First-principles data

r2SCAN run on Hg2GeSe4 (I-4) finished: net magnetic moment = 0.00 μB per atom
r2SCAN run on CaY₅RuIr₃Ge₂Si₄ (Cm) finished: shear modulus = 73 GPa, Young's modulus = 179 GPa
r2SCAN run on HfAl₄C₄ (P3m1) finished: density = 5.26 g/cm³, energy above competing phases = 96 meV/atom, cohesive energy = 6.01 eV/atom, states at Fermi level = 0.20 per eV per atom
r2SCAN run on Zr8GeSi7 (P21/m) finished: volume = 17.8 Å³ per atom
HSE06 with spin-orbit coupling run on B4AsP3 (P3m1) finished: excess of the least direct gap over the band gap by HSE06 with spin-orbit coupling = 1.71 eV, narrowing of HSE06's band gap by spin-orbit coupling = 0.06 eV
HSE06 run on stannite CuZn₂GaSe₄ (I-42m) finished: volume = 22.7 Å³ per atom
PBEsol run on Bi₁₆Te₂₃ (C2/m) finished: shear modulus = 4 GPa, Young's modulus = 12 GPa
r²SCAN+U run on Ca₂VWO₆ (111) (P2₁/c) finished: surface energy = 1.38 J/m²
HSE06 run on ZrWTeO₈ (C2) finished: computed band gap = 4.35 eV
r²SCAN+rVV10, against HSE06's band edges run on MgBe₃Po₂Te₂ (P3m1), H at an interstitial site finished: defect's deepest level, from the nearer band edge = 0.10 eV, defect's donor level, below the conduction-band bottom = 1.50 eV, defect's acceptor level, above the valence-band top = 0.10 eV, formation energy of interstitial H⁺ at the valence-band top = 1.23 eV
r²SCAN, with faces that a learned potential relaxed and DFT didn't run on FeB-type lanthanum monosilicide finished: formation energy of a 5 nm particle, from slabs that a learned potential relaxed and DFT didn't = -0.564 eV per atom
r2SCAN run on In₂Ge₂S₅ (Pna2₁) finished: volume = 26.4 Å³ per atom
r²SCAN+rVV10 run on NiMnF8 (P21212) finished: formation energy = -2.09 eV per atom
r2SCAN run on CaYCrNbO₆ (Pc) finished: shear modulus = 87 GPa, Young's modulus = 226 GPa
r2SCAN run on Y₂Rh₆Si (Fm-3m) finished: net magnetic moment = 0.00 μB per atom
r2SCAN run on CuTi₃₅N₃₆ (P4/mmm), neutral missing N atom, N-rich limit finished: formation energy = 1.20 eV
r2SCAN run on α-dicobalt silicide finished: magnetisation = 0.57 T, size of the spin polarisation at Fermi level = 29 %, lead of parallel spins over the best other order = 16 meV per magnetic atom
HSE06 run on SrCu₇Mn₄GaGe₃Se₁₆ (P1) finished: computed least direct gap = 1.27 eV, density = 5.04 g/cm³, energy above competing phases = 48 meV/atom
r2SCAN run on K₂Sn₂O₃ (100) (Pnma) finished: surface energy = 0.13 J/m²
r2SCAN run on Ba₁₃Bi₁₁O₃₆ (P-1) finished: density = 7.71 g/cm³, energy above competing phases = 2 meV/atom, cohesive energy = 4.60 eV/atom, states at Fermi level = 0.13 per eV per atom
r²SCAN+rVV10 run on ThTe4 (P21/m) finished: density = 6.43 g/cm³, cohesive energy = 4.13 eV/atom
r²SCAN+rVV10 run on CaMgSn2S4 (R-3m) finished: net magnetic moment = 0.00 μB per atom
r²SCAN+rVV10 run on Na₂ZnSiSe₄ (P4/nbm) finished: shear modulus = 16 GPa, Young's modulus = 41 GPa
r2SCAN run on Ba4Mg(CN2)4F2 (P21/c) finished: net magnetic moment = 0.00 μB per atom
r2SCAN run on CsK2 (Fd-3m) finished: shear modulus = 1 GPa, Young's modulus = 4 GPa
r2SCAN run on PdZn₂ (Fddd) finished: density = 9.39 g/cm³, cohesive energy = 2.79 eV/atom, states at Fermi level = 0.23 per eV per atom
DD-r²SCANH with spin-orbit coupling run on bismuth metasilicate (Cmc2₁) finished: excess of the least direct gap over the band gap by DD-r2SCANH = 0.07 eV
HSE06 run on CsNa₂TaP₈ (P4/nnc) finished: computed least direct gap = 2.80 eV
r2SCAN run on ordered Hf₀.₅Zr₀.₅NCl (R3m) finished: bulk modulus = 39 GPa
r2SCAN run on Ti₄Pt₁₃Au₃ (0001) (P-3m1) finished: work function = 5.07 eV
HSE06 run on BaGe3SiO9 (P3) finished: net magnetic moment = 0.00 μB per atom
r2SCAN run on FrRu₂P₂ (P4/nmm) finished: share of the equilibrium shape on {001} = 49 %